Al4ZnPdY2 (space group Amm2) was studied in PET-OMat-S (machine-learned potential), where its formation enthalpy equals -0.61 eV per atom. HfLiNO (space group Pmmn) was studied in r2SCAN meta-GGA (remark: doubtful: two programs disagree under PBEsol), where its formation enthalpy equals -2.37 eV per atom.